Computed values

zirconium molybdenum boride ZrMoB3 (Cmcm, No. 63) by r²SCAN -> reflectance (450 nm) 48 %, reflectance (550 nm) 54 %, reflectance (633 nm) 59 %, reflectance (650 nm) 59 %